Relaxed structures from a DFT study of B on Si's site next to vanadium (V, which isn't a vacancy) on Si's site in SiC (P63mc); 4H polytype, on the hexagonal site of Si and the quasi-cubic site of Si

They can include metastable forms, forms that only their symmetry keeps from distorting, and reference structures, such as a clean host or a free molecule. Many lattices were held, and may come from another functional. Learned potentials proposed many of the starting structures, and made any amorphous part.

A supercell with the defect (1 B, 80 C, 78 Si and 1 V atoms, charge -1, net moment 1 μB), relaxed in HSE06:
160
Lattice="-6.1558 10.6622 0 7.6948 -2.6655 -10.0772 -12.3116 -5.3311 0" pbc="T T T"
Si -0.004 -5.313 -10.076
Si -1.535 -2.665 -10.076
Si -6.159 -0.015 -10.076
Si -3.061 -0.018 -10.073
C -6.154 -5.331 -8.188
C -3.079 -5.33 -8.187
C -7.695 -2.669 -8.186
C -4.616 -2.668 -8.187
C -1.536 -2.666 -8.185
C 1.54 -2.665 -8.189
C 4.618 -2.663 -8.186
C -9.234 0 -8.189
C -6.157 -0.007 -8.184
C -3.074 -0.008 -8.181
C 0.001 0 -8.19
C 3.081 -0.001 -8.185
C -10.774 2.667 -8.186
C -7.698 2.668 -8.187
C -4.62 2.653 -8.165
C -1.546 2.669 -8.209
C 1.539 2.666 -8.19
C -6.158 5.334 -8.183
C -3.078 5.324 -8.209
C 0 5.331 -8.19
Si -3.078 -3.556 -7.551
Si 0.001 -3.555 -7.554
Si -7.695 -0.891 -7.557
Si -1.537 -0.891 -7.554
Si 1.54 -0.889 -7.559
Si -9.235 1.778 -7.558
Si -6.157 1.776 -7.559
Si -3.079 1.776 -7.565
Si -0.007 1.78 -7.57
Si 3.076 1.776 -7.557
Si -4.617 4.435 -7.572
Si -1.545 4.44 -7.57
Si 1.537 4.443 -7.561
Si -3.078 7.101 -7.568
Si -0.001 7.107 -7.558
Si -4.618 -6.217 -7.549
Si -6.154 -3.557 -7.549
Si -4.616 -0.896 -7.548
Si 4.623 -0.886 -7.547
Si -7.699 4.445 -7.549
C -9.235 -3.554 -5.663
C -6.155 -3.556 -5.657
C -3.078 -3.555 -5.661
C -10.774 -0.889 -5.664
C -7.697 -0.889 -5.664
C -1.537 -0.891 -5.66
C 1.542 -0.888 -5.663
C -12.312 1.776 -5.663
C -9.236 1.776 -5.664
C -6.164 1.772 -5.659
C -3.076 1.77 -5.661
C -0.002 1.778 -5.669
C -10.774 4.444 -5.658
C -7.706 4.447 -5.651
C -4.62 4.444 -5.666
C -1.542 4.44 -5.668
C -6.155 7.109 -5.66
C -3.077 7.107 -5.667
C -7.682 -6.213 -5.647
C -4.618 -0.901 -5.65
Si -9.227 -5.331 -5.037
Si -6.134 -5.319 -4.986
Si -7.691 -2.665 -5.039
Si -4.615 -2.687 -4.997
Si -1.542 -2.668 -5.035
Si -9.233 0.001 -5.04
Si -6.154 -0.005 -5.034
Si -3.08 -0.007 -5.035
Si 0.002 0 -5.041
Si -13.847 2.67 -5.038
Si -10.771 2.67 -5.038
Si -7.698 2.669 -5.034
Si -4.619 2.663 -5.047
Si -1.541 2.663 -5.042
Si 1.539 2.665 -5.041
Si -9.251 5.343 -4.998
Si -6.161 5.331 -5.037
Si -3.081 5.331 -5.043
Si -0.002 5.332 -5.041
Si -4.615 7.997 -5.04
C -9.218 -5.329 -3.151
C -7.694 -2.659 -3.157
C -9.234 0 -3.151
C -10.769 2.662 -3.153
C -4.619 2.664 -3.152
C -1.54 2.661 -3.15
C -3.08 5.333 -3.151
C -4.613 -2.773 -3.115
C -10.771 -2.666 -3.15
C -12.312 -0.001 -3.149
C -6.152 -0.015 -3.146
C -3.083 -0.017 -3.147
C 0.006 0 -3.15
C -13.84 2.676 -3.149
C -7.705 2.675 -3.147
C -6.171 5.333 -3.148
C -12.213 5.388 -3.087
C -9.325 5.387 -3.115
C -7.692 7.997 -3.149
C -4.613 7.998 -3.149
Si -10.762 -4.443 -2.52
Si -7.658 -4.432 -2.53
Si -12.311 -1.779 -2.52
Si -9.227 -1.776 -2.521
Si -6.128 -1.817 -2.524
Si -3.1 -1.816 -2.523
Si -13.848 0.895 -2.519
Si -10.769 0.892 -2.52
Si -7.693 0.889 -2.521
Si -4.616 0.882 -2.523
Si -1.542 0.879 -2.521
Si -15.38 3.559 -2.521
Si -12.285 3.581 -2.527
Si -9.254 3.597 -2.525
Si -6.161 3.557 -2.523
Si -3.08 3.553 -2.523
B -10.74 6.24 -2.533
Si -7.74 6.218 -2.525
Si -4.625 6.22 -2.522
Si -6.157 8.883 -2.522
C -10.7 6.272 -0.803
C -13.913 6.282 -0.652
C -10.778 -4.443 -0.622
C -12.311 -1.779 -0.623
C -9.239 -1.764 -0.623
C -6.156 -1.77 -0.625
C -13.857 0.875 -0.622
C -10.765 0.874 -0.622
C -7.692 0.891 -0.623
C -4.615 0.89 -0.624
C -1.537 0.89 -0.624
C -12.299 3.452 -0.64
C -3.078 3.55 -0.624
C -15.384 3.556 -0.622
C -9.231 3.553 -0.625
C -6.152 3.555 -0.624
C -7.684 6.222 -0.625
C -4.613 6.219 -0.624
C -9.224 8.899 -0.624
C -6.153 8.886 -0.623
V -12.27 5.337 -0.11
Si -10.771 -2.665 0
Si -12.31 -0.004 0
Si -6.155 -0.002 -0.006
Si -3.077 0.001 -0.003
Si -0.003 0 -0.001
Si -7.696 2.668 -0.007
Si -4.617 2.663 -0.002
Si -1.539 2.664 -0.001
Si -15.389 5.337 -0.002
Si -9.252 5.347 -0.043
Si -6.157 5.332 -0.006
Si -3.081 5.324 -0.001
Si -10.765 7.983 -0.043
Si -7.697 7.996 -0.007
Si -4.616 7.997 -0.004
